LiH4IO6·H2O [P-1]
functional: r²SCAN+rVV10
shear modulus G: 18.3 GPa
Young modulus: 47.1 GPa
Poisson ratio (ν): 0.29
theoretical density: 3.19 g/cc
bulk modulus (K): 33.7 GPa
universal anisotropy index A^U: 1.4